First-principles data

bare Ir(111), surface Ir atom (bonded to 9 Ir, and to C of the adsorbate; 0.1 Å above the adsorbate-free surface's top heavy atom; one of 2 alike) beside intact adsorbed benzene, coverage 0.98 per nm²
functional: PBEsol ΔSCF on r2SCAN+rVV10 geometries
remark: its lab check passed, but had no case like this
core-level Ir 4f7/2 binding energy (from the Fermi level, calibrated to one measured line): 60.42 eV
core-level Ir 4f7/2 binding-energy shift (relative to the substrate's own line): -0.38 eV